First-principles data

compound  case  theory  remark  solute segregation energy, referenced to a substitutional site in bulk NiSi (negative values favour segregation) [eV]
Ti-for-Si substitution at the (011) twin interface in MnP-type NiSi  substituting for Si 0.9 Å from the boundary plane, one solute atom per 0.66 nm²  r2SCAN  not checked against measurements  0.05